Calculated properties

BaSrCrTaO₆ in F4̄3m, under an applied pressure of 6 GPa
functional: r²SCAN
remark: not the ground state; without LO-TO splitting
highest Γ-point phonon frequency: 862 cm^-1

Hf3C2O in P-3m1
functional: r²SCAN
remark: without LO-TO splitting
highest Γ-point phonon frequency: 631 cm^-1

ω-Ti, uniaxial [0001] strain of -0.75%
functional: MEAM (force field)
remark: without LO-TO splitting
highest Γ-point phonon frequency: 253 cm^-1

ordered CdPbSe₀.₅S₁.₅ in C2
functional: HSE06
remark: without LO-TO splitting
highest Γ-point phonon frequency: 246 cm^-1

Al₅N₃P₂ in R3̄m
functional: PET-OMAD-S (machine-learned potential)
remark: without LO-TO splitting
highest Γ-point phonon frequency: 687 cm^-1

CdPdAu₆ in I4/mmm, under an applied pressure of 6 GPa
functional: r²SCAN
remark: without LO-TO splitting
highest Γ-point phonon frequency: 172 cm^-1

Zn₂Al in Cmmm, constrained to the Ag₂Al lattice
functional: PBEsol
remark: without LO-TO splitting
highest Γ-point phonon frequency: 214 cm^-1

AlS in Fmm2
functional: r2SCAN+D3(BJ)
remark: without LO-TO splitting
highest Γ-point phonon frequency: 505 cm^-1

Ir₂Rh₂Cu in Cm, under an applied pressure of 5 GPa
functional: PBEsol
remark: without LO-TO splitting
highest Γ-point phonon frequency: 238 cm^-1

TaRh₂Al₃ in P4mm
functional: MACE-MPA-0 (machine-learned potential)
remark: without LO-TO splitting
highest Γ-point phonon frequency: 359 cm^-1

PbSnO3 in R-3c
functional: r²SCAN
remark: without LO-TO splitting
highest Γ-point phonon frequency: 746 cm^-1

Co₂HfGe₂ in I4/mmm
functional: PET-OMat-S (machine-learned potential)
remark: without LO-TO splitting
highest Γ-point phonon frequency: 328 cm^-1

Hf₂ZrS₃Se₃ in P3m1, under an applied pressure of 0.5 GPa
functional: MACE-MPA-0+D3(BJ) (machine-learned potential)
remark: without LO-TO splitting
highest Γ-point phonon frequency: 320 cm^-1

CdSb₂ in I4₁22
functional: MACE-MPA-0 (machine-learned potential)
remark: without LO-TO splitting
highest Γ-point phonon frequency: 152 cm^-1

BaCaIn2N2 in Imma, on the lattice of BaSrIn2N2
functional: r²SCAN
remark: without LO-TO splitting
highest Γ-point phonon frequency: 590 cm^-1

tetragonal rutile SnO₂, (100) in-plane biaxial strain of +2%
functional: PBEsol
remark: without LO-TO splitting
highest Γ-point phonon frequency: 717 cm^-1
experimental value: unstrained SnO2 (rutile, P42/mnm): highest zone-centre phonon 777 cm⁻¹ (single crystal, B2g mode)